DFT results

With PBEsol, we obtain for CdIr4Y [F-43m] a logarithmic mean energy of the phonons that couple of 6.4 meV, a London penetration depth without defects of 102 nm, a coherence length without defects of 6 nm, a spread of the superconducting gap over the Fermi surface of 36 % and a product of λ and the phonons' mean square energy of 170 meV².

With PBEsol, of the electrons alone, at long wavelengths, we obtain for marcasite-type FeP2 [Pnnm] a refractive index of 4.694 and a birefringence of 0.729.

Calculations on HgPSe2S [P-1] with r²SCAN+rVV10 yield a calculated band gap of 1.6 eV.

Calculations on Ca2PF [Pmmn] with r2SCAN yield a static dielectric constant of 13.

With PBEsol, we obtain for RuLa2N3 [Immm] a density of 7.80 g/cm³ and a states at Fermi level of 0.71 per eV per atom.

With HSE06, we obtain for TiZrBa2O6 [Fm-3m] a net magnetic moment of 0.0 μB/atom.

With r2SCAN, we obtain for chalcopyrite AlAgSe2 [I-42d] a density of 4.94 g/cm³, an energy above competing phases of -49 meV/atom and a cohesive energy of 3.62 eV/atom. Experimentally, it has a density of 5.07 g/cm³ (chalcopyrite, X-ray).

Calculations on KNa7Be4I16 [Pm] (gap: HSE06, wavelength: 589, thickness: 500) with r²SCAN+rVV10 yield a calculated Kane energy of the transition across the least direct gap of 0.02 eV.

With r²SCAN+rVV10, we obtain for Ti5AlC3H [P3m1] a volume of 12 Å³/atom.

Calculations on PbS [Cmcm] with HSE06 yield a calculated least direct gap of 1.68 eV. Measurements on PbS (rocksalt, Fm-3m) find a smallest direct gap of 0.41 eV (300 K).

Calculations on Nb3KS6 [P21/m] with PBEsol yield a volume of 23 Å³/atom.

With r2SCAN, we obtain for Sn2K [P63/mmc] a net magnetic moment of 0.0 μB/atom.

Calculations on CaCr2Al20 [Fd-3m] with r2SCAN yield a density of 3.05 g/cm³, an energy above competing phases of 6 meV/atom, a cohesive energy of 3.63 eV/atom and a states at Fermi level of 0.34 per eV per atom.

With r2SCAN, we obtain for SnAlK [Pnma] a calculated band gap of 0.0 eV.

Calculations on Y2C3N6 [C2/m] with rev-vdW-DF2 yield a volume of 13 Å³/atom.

Calculations on IrLaSi2 [Cmcm] with r2SCAN yield a net magnetic moment of 0.0 μB/atom.